We ran HSE06+D3 on a sheet of AlSCl (space group P3m1) (2-layer stack) (remark: doubtful) and found that its conduction band minimum below the vacuum level is 5.5 eV.

We ran HLE16 on a (001)-oriented CoPSe surface (space group Pbca) (t_film = 11.1 Å) and found that its conduction band minimum below the vacuum level is 5.8 eV.

We ran HSE12s+SOC on a (100)-oriented AlB₂P₂As surface (space group C2) (t_film = 5.1 Å) and found that its conduction band minimum below the vacuum level is 4.7 eV.

We ran DFT-PBEsol on a (11-20)-oriented MgCu₂Se₂ surface (space group R-3m) (t_film = 3.9 Å) and found that its conduction band minimum below the vacuum level is 3.5 eV.